- gas-phase dissociative electron attachment e⁻ + nPrSH → CH2CH2SH + CH3⁻, parent molecule: 1-propanethiol: PBE0-D3(BJ)//ωB97X-D3(BJ) (remark: not checked against measurements) thermochemical threshold at 0 K 3.72 eV
- gas-phase dissociative ionization e⁻ + nPrCHO → CH2CHO⁺ (rearranged) + C2H5 + 2 e⁻, parent molecule: butanal: ωB97M-V//ωB97X-D3(BJ) thermochemical threshold at 0 K 12.50 eV
- gas-phase dissociative ionization e⁻ + SnMe3(dmae) → SnMe2(dmae) + CH3⁺ + 2 e⁻, dmae: 2-dimethylaminoethoxo: ωB97M-V//ωB97X-D3(BJ) (remark: not checked against measurements) thermochemical threshold at 0 K 12.56 eV
- gas-phase dissociative electron attachment e⁻ + CH3C≡CH → CH2C≡CH + H⁻, parent molecule: propyne: CCSD(T)//ωB97X-D3(BJ) (remark: not checked against measurements) thermochemical threshold at 0 K 3.17 eV
- gas-phase dissociative electron attachment e⁻ + InH2(NEtMe) → InH2 + NEtMe⁻: r²SCAN-D4//ωB97X-D3(BJ) (remark: not checked against measurements) thermochemical threshold at 0 K 1.93 eV
- electron-induced loss of a singly charged chlorine cation from gas-phase CrOCl4 leaving neutral CrOCl3 and 2 free electrons: PBE0-D3(BJ)//ωB97X-D3(BJ) (remark: not checked against measurements) thermochemical threshold at 0 K 13.67 eV
- the gas-phase dissociative ionization e⁻ + GaMe(OMe) → Ga(OMe)⁺ + CH3 + 2 e⁻: ωB97M-V//ωB97X-D3(BJ) (remark: not checked against measurements) thermochemical threshold at 0 K 9.76 eV
- the gas-phase ion-pair formation e⁻ + Ru(allyl)2(cod) → Ru(allyl)(cod)⁺ + allyl⁻ + e⁻, cod: 1,5-cyclooctadiene: PBE0-D3(BJ)//ωB97X-D3(BJ) (remark: not checked against measurements) thermochemical threshold at 0 K 8.07 eV
- the gas-phase dissociative electron attachment e⁻ + GaH2(NHtBu) → GaH2⁻ + NHtBu: ωB97M-V//ωB97X-D3(BJ) (remark: not checked against measurements) thermochemical threshold at 0 K 2.52 eV
- neutral loss of NH2 on electron ionization of gaseous InF(NH2) (products: InF⁺ + NH2 + 2 e⁻): ωB97M-V//ωB97X-D3(BJ) (remark: not checked against measurements) thermochemical threshold at 0 K 10.82 eV
- gas-phase dissociative electron attachment e⁻ + SiMe(OEt) → SiMe⁻ + OEt: r²SCAN-D4//ωB97X-D3(BJ) (remark: not checked against measurements; a structure keeps a stray imaginary mode) thermochemical threshold at 0 K 3.44 eV
- the gas-phase dissociative ionization e⁻ + EtCOMe → CH3CH2CO + CH3⁺ + 2 e⁻, parent molecule: 2-butanone: B2GP-PLYP-D3(BJ)//ωB97X-D3(BJ) (remark: this method's mean absolute error is over its lab check's limit) thermochemical threshold at 0 K 13.24 eV
- the gas-phase ion-pair formation e⁻ + ZrF4(PMe3) → ZrF3(PMe3)⁺ + F⁻ + e⁻: r²SCAN-D4//ωB97X-D3(BJ) (remark: not checked against measurements) thermochemical threshold at 0 K 8.83 eV
- the gas-phase ion-pair formation e⁻ + TaH5 → TaH4⁺ + H⁻ + e⁻: PBE0-D3(BJ)//ωB97X-D3(BJ) (remark: not checked against measurements) thermochemical threshold at 0 K 9.90 eV
- gas-phase dissociative electron attachment e⁻ + InMe2F → InMeF + CH3⁻: PBE0-D3(BJ)//ωB97X-D3(BJ) (remark: not checked against measurements) thermochemical threshold at 0 K 2.63 eV
- dipolar dissociation (DD) channel e⁻ + CCl2I → I⁻ + [CCl2]⁺ + e⁻ (gas phase): ωB97M-V//ωB97X-D3(BJ) (remark: not checked against measurements) thermochemical threshold at 0 K 7.75 eV